DFT results

AgInAsCl [I212121] (-0.5% biaxial strain in the (001) plane) was studied in PBEsol, where its average volume per atom equals 27.1 Å³/atom. Ba2RuCrO6 [I4/mmm] was studied in r2SCAN, where its calculated E_CBM − E_VBM over the mesh k-points only (may exceed the true E_g, taken as 0 if below 0.1 eV) equals 0.80 eV.